crystal & symmetry & theory & reflectance (450 nm) [%] & reflectance (550 nm) [%] & reflectance (633 nm) [%] & reflectance (650 nm) [%] \\
\hline
trigonal ZnC & P$\bar{3}$m1 & r²SCAN+rVV10 & 40 & 22 & 49 & 50 \\
LaInGe2 & P4/mmm & DFT (r2SCAN) & 62 & 70 & 74 & 74 \\
tetragonal Ni$_2$RhZn & I4/mmm & DFT (r2SCAN) & 62 & 69 & 69 & 69 \\
tetragonal CaGa$_2$Al$_2$ & P4/nmm & DFT (r2SCAN) & 64 & 58 & 56 & 55 \\